* InGaSSe₂ (Cc, No. 9), -1.5% biaxial (010) strain at constant perpendicular cell length: r2SCAN (remark: without LO-TO splitting) highest optical phonon frequency at Γ 383 cm^-1
* In₂GaAs₃ (Cmc2₁, No. 36): PBEsol V/N 26.3 Å3/atom
* Rb₂Ca₂SbBi (P4mm, No. 99), ε_[100] = +3%, uniaxial: HISS+SOC computed Eg 1.53 eV
* LaYSc₂Au₄In₄ (C2/m, No. 12): vdW-DF2 ΔEf -0.56 eV/atom
* Li₃Ag (Cmmm, No. 65): LDA computed Eg 0.00 eV
* Pd₃Al (P4/mbm, No. 127): EAM (force field) (remark: doubtful) V/N 15.2 Å3/atom
* WPt2 (Immm), -2.25% uniaxial strain along [100], other dimensions held: HSE06 (remark: without LO-TO splitting) highest optical phonon frequency at Γ 197 cm^-1
* CdZn₂Se₃ (P31m, No. 157), keeping the CdZn₂S₃ lattice: HSEsol computed Eg 2.35 eV
* MgWS₄ (P2/c, No. 13): r2SCAN V/N 20.5 Å3/atom
* BiSbS2O2 (Cmcm): SOGGA (remark: doubtful: the cell and its end members may not have kept one structure) excess enthalpy over a mechanical mixture of I4/mmm BiSO and I4/mmm SbSO -11.23 meV/atom
* Ti2Sn3S4Se6 (P3m1): rVV10 (remark: without LO-TO splitting) highest optical phonon frequency at Γ 317 cm^-1
* LaCo₂B₂ (I4/mmm, No. 139), -3% (001) biaxial strain: PBEsol density of states within about 0.2 eV of the Fermi energy 0.474 states/eV per atom, direction-averaged ωp 3.960 eV, ħω_p,ab 3.724 eV, Drude plasma energy ħω_p along the c axis 4.395 eV, ρ0λ averaged over transport directions 12.94 10⁻¹⁶ Ω m², product of resistivity and electron mean free path in the ab plane 14.16 10⁻¹⁶ Ω m²
* Pb₂Si₃C₃ (Pm, No. 6): HSE06 ΔEf 0.40 eV/atom
* BeZnGe2N4 (I-4): PBEsol electron effective mass 0.25 m0
* alpha-Ge₃N₄, uniaxial ε_[112̄0] = +2.4%, ε⊥ = 0: r2SCAN (remark: doubtful: two programs disagree under PBEsol) strain energy 7.039 meV/atom
* ordered MnCd₀.₅Zn₀.₅O₂ (I4̄2m, No. 121), keeping the Mg₂CdZnO₄ lattice: PBEsol density of states within about 0.2 eV of the Fermi energy 0.210 states/eV per atom, spin polarisation near the Fermi level 84.94 %, maximum local spin moment 3.964 μ_B
* ordered In₀.₄Al₀.₆P₀.₈Sb₀.₂ (R3m, No. 160), +1% (112̄0) biaxial strain: PET-OMat-S (machine-learned potential) V/N 25.1 Å3/atom
* ordered ZnS₀.₈Se₀.₂ (R3m, No. 160): PBEsol static dielectric constant κ 9.3
* wurtzite-derived Mg₂SbN₃: vdW-DF3-opt1 computed Eg 1.43 eV
* Pb₃CdSe₄ (C2/m, No. 12), -0.75% (010) biaxial strain: PBEsol (remark: without LO-TO splitting) highest optical phonon frequency at Γ 152 cm^-1
* Ba₂ZnAl₇ (P4̄m2, No. 115): SevenNet-0 (machine-learned potential) bulk modulus B 44 GPa
* NaBaAgSnS₄ (I4̄, No. 82), at 1 gigapascals: DD-PBE0+SOC computed minimum direct band gap 3.024 eV
* Rb₂Li₂SnO₄ (C2/m, No. 12): r2SCAN (remark: without LO-TO splitting) highest optical phonon frequency at Γ 648 cm^-1
* V₂WRh (P4/mmm, No. 123): OFR2 (remark: doubtful) mean magnitude of the group velocity on the Fermi surface 2.414 10⁵ m/s
* Sc3GeO (Pm-3m), on the lattice of Sc3SnO: PBEsol density of states within about 0.2 eV of the Fermi energy 0.990 states/eV per atom, direction-averaged ωp 4.370 eV, ρ0λ averaged over transport directions 9.258 10⁻¹⁶ Ω m²
* Ag₃PtCu₂Al₂ (Fmmm, No. 69): r²SCAN+SOC (remark: doubtful: the cell and its end members may not have kept one structure) excess enthalpy over a mechanical mixture of P4/mmm Pt₂CuAl and P4/mmm Ag₂CuAl 12.79 meV/atom
* HgZn₂S₂Se (Imm2, No. 44): HSE06 computed Eg 1.55 eV
* CdZn₂S₃ (I4̄m2, No. 119), -1.5% (001) biaxial strain: GW (G0W0@PBE) computed minimum direct band gap 2.605 eV
* Bi₂ZrO₅ (Cmc2₁, No. 36), keeping the Bi₂TiO₅ lattice: r2SCAN (remark: without LO-TO splitting) highest optical phonon frequency at Γ 789 cm^-1
* ordered Ta₀.₂₅Nb₀.₇₅ (Cmcm, No. 63), keeping the TaW₃ lattice: PBEsol density of states within about 0.2 eV of the Fermi energy 1.266 states/eV per atom
* Na2SrPbI6 (R3): SCAN electron effective mass 1.41 m0
* Li₆PO₅F (F4̄3m, No. 216): HSE06 computed Eg 7.19 eV